Calculated properties

Compound	Symmetry	Case	Method	Remark	Result
pristine W(110)	-	reaction AlEt3 → AlEt2* + Et* (AlEt3 = triethylaluminium) at a full inhibitor layer of aniline (bound by aniline → C6H6N* + ½ H2; 2.0 per nm²), 1.48 nm² cell, gas at 10 Pa	transition-state theory on r2SCAN+rVV10	not checked against measurements; with estimated vibrations	Arrhenius E<sub>a</sub> of the reaction from the adsorbed state at 250 °C 0.43 eV; log10(A / s⁻¹) for the reaction from the adsorbed state at 250 °C 13.0; log10 of the first-order rate constant for reaction of the adsorbed species, in s⁻¹, at 250 °C 8.9; log10 of the reverse rate constant in s⁻¹ at 250 °C 1.2; base-10 logarithm of the reactive sticking coefficient, 250 °C 0.0
H–Si(110) (every top-layer Si singly H-terminated)	-	methylsilane adsorbed, 1.25 nm² cell	HSE06-D3(BJ)//r2SCAN+rVV10	not checked against measurements	non-dissociative adsorption energy (negative if bound) -0.28 eV
pristine Cu(111)	-	HfCl4 adsorbed on a full inhibitor layer of 1-octanethiol (bound by OctSH → C8H17S* + ½ H2; 6.1 per nm²), 1.48 nm² cell	transition-state theory on optB88-vdW//r2SCAN+rVV10	not checked against measurements; with estimated vibrations	base-10 logarithm of the rate constant for desorption of the intact molecule in s⁻¹ at 150 °C 12.4
Ru(C2H5)Cp(CO) adsorbed on Ru(10-11)	-	-	rev-vdW-DF2	this method missed its lab check; a bond is so stretched that an adsorbate may be little more than its pieces	ΔE<sub>form</sub> (ref. Ru(s), CH<sub>4</sub>(g), H<sub>2</sub>O(g), H<sub>2</sub>(g)) 5.82 eV
pristine Mo(110)	-	reaction MoO2Cl2 → MoOCl2* + O* at a full inhibitor layer of pivalic acid (bound by tBuCOOH → C5H9O* + O* + ½ H2; 2.6 per nm²), 1.54 nm² cell	rev-vdW-DF2//r2SCAN+rVV10	not checked against measurements; from a constrained structure, not a true saddle; the inhibitors move aside, over an unknown barrier; the top may be a constrained point on the way into the layer	ΔE<sub>TS</sub> (vs. separated reactants) 0.04 eV; ΔE‡ shift of the TS level by the inhibitor (inhibited − uninhibited, best site on each) 4.68 eV
low-density non-crystalline InGaZnO<sub>4</sub> (mass density 5.53 g/cm³)	-	In atom (with a share of the trapped electrons; neighbours O at 2.10, 2.36, 2.55 and 2.60 Å; nearest metal In at 3.32 Å; 1.81 Å from the defect) at an O vacancy (charge 0; the missing O was bonded to 3 In; nearest metals In at 1.8 Å, In at 2.3 Å, In at 2.3 Å, Ga at 3.6 Å and Zn at 3.6 Å)	r²SCAN	such values missed their lab check, which had only other elements; a learned potential made the glass	¹¹⁵In quadrupolar coupling constant C_Q -432 MHz; EFG asymmetry parameter η 0.40
the gas-phase ion-pair formation e⁻ + ZnHBr → ZnH⁺ + Br⁻ + e⁻	-	-	B2GP-PLYP-D3(BJ)//ωB97X-D3(BJ)	not checked against measurements	0 K thermochemical limit for the reaction 8.66 eV
rutile TiO<sub>2</sub> with 2 Ga_Ti and 1 V_O per 8-f.u. cell	-	lowest arrangement found, (110) film clamped to the lattice of IrO2, space group P1, the ideal rutile cell's axes a ≤ b, single domain at 0 K and fixed strain	GGA-PBEsol	the same calculation in r2SCAN+rVV10 missed its lab check; for one orientation of the dopants; the cell is polar, so this may be a frozen ferroelectric's response; undoped rutile TiO2 comes out much too soft	smallest principal static dielectric constant ε<sub>s</sub>,min 43.3; middle eigenvalue of the static dielectric tensor 75.8; ε<sub>static</sub> (largest eigenvalue) 118
Σ27 (115)[1-10] symmetric tilt grain boundary in fcc Al	-	-	r²SCAN	-	smallest distance between two Al atoms 2.68 Å
(101)-oriented alpha-cristobalite SiO<sub>2</sub> with 4.9 Q3 Si-OH surface sites per nm²	-	band of the skeletal bend at CH bonded to two C and Hf (the higher in wavenumber of 2 such; 2 modes per cell) at the reacting site after the step O-H* + Hf(MeCp)2Me(OMe) → O-Hf(MeCp)2(OMe)* + CH4, 1.6 nm² cell	GGA-PBEsol	such values missed their lab check in r2SCAN+rVV10; the product may have lower forms	mean harmonic wavenumber weighted by IR intensity 841 cm-1
4H-SiC	P63mc	F on C's site next to a vacancy of C, 4H polytype, charge 0, spin 1/2, on the quasi-cubic site of C and the quasi-cubic site of C, about C1 symmetry, nucleus: Si with 4 C at 1.88 to 1.92 Å, 3.11 Å from the atom with the most spin	r2SCAN on HSE06 geometries	-	Voronoi spin population of the atom 0.014 electrons
amorphous indium gallium oxide with an atomic In:Ga ratio of 1:2	-	O atom (bonded to 3 Ga; 3.03 Å from the defect) at an O vacancy (charge 0; the missing O was bonded to 2 In and 2 Ga; nearest metals Ga at 1.8 Å, In at 1.8 Å, Ga at 2.2 Å, In at 2.8 Å and Ga at 3.5 Å)	r²SCAN	such values missed their lab check; a learned potential made the glass; includes a lasting rearrangement of the glass; the sign means little, as η is near 1	nuclear quadrupole coupling constant C_Q of ¹⁷O 5.40 MHz; EFG asymmetry parameter η 0.99
BN	F-43m, cubic	nickel at an interstitial site (Ni<sub>i</sub>), neutral	HSE	-	distance between Ni and its 2 nearest B neighbours 1.79 Å; force constant k of the Ni–B stretch (2 nearest B atoms) 14.9 eV/Å²; Ni–B distance (3rd nearest B atom) 1.91 Å; Ni–B stretching force constant for the 3rd nearest B atom 8.0 eV/Å²; 4th shortest Ni–N interatomic distance 1.96 Å; spring constant along the line from nickel to the 4th closest nitrogen atom 11.1 eV/Å²
a-InGaZnO (In:Ga:Zn = 2:1:3)	-	Zn atom (bonded to 3 O at 1.85 to 2.09 Å), defect-free, quenched sample 1	r2SCAN with semicore states	such values missed their lab check; a learned potential made the glass; the sign means little, as η is near 1	QCC C_Q for Zn-67 47.7 MHz
rutile SnO<sub>2</sub>	P4<sub>2</sub>/mnm, tetragonal	gallium on the tin site (Ga<sub>Sn</sub>), charge +1, spin 1, about C2v symmetry, nucleus: Sn with 6 O at 2.02 to 2.19 Å, 2.19 Å from the atom with the most spin, mean of 2 alike	PBEsol on HSE06 geometries	not a gapped ground state in this method; the isotropic part lacks core polarization	isotropic component of the tin-119 hyperfine tensor 81.7 MHz; anisotropic part (A∥ − a)/2 of the ¹¹⁹Sn hyperfine interaction 2.36 MHz
beta-Si<sub>3</sub>N<sub>4</sub> (0001) with 6.0 OH and 6.0 NH groups per nm²	-	reaction O-[C3H9Si]* + HfCl4 → O-HfCl3* + [C3H9Si]Cl at a full inhibitor layer of (dimethylamino)trimethylsilane (bound by SiMe3(NMe2) + H* → SiC3H9* + C2H7N; 2.0 per nm²), 1.50 nm² cell, gas at 10 Pa	transition-state theory on HSE06-D3(BJ)//r2SCAN+rVV10	not checked against measurements; the slab has a lower form; with estimated vibrations	log10(net TOF / s⁻¹) at 150 °C, without competing reactions -17.5; log10(net TOF / s⁻¹) at 250 °C, without competing reactions -14.4; log10(net TOF / s⁻¹) at 350 °C, without competing reactions -12.2